DFT results

TaZn2Al (space group P4/mmm) was studied in r2SCAN meta-GGA, where its CIE L* equals 75, its a* coordinate in CIELAB color space equals -1, its b* equals -2 and its CIE 1976 a,b chroma equals 2.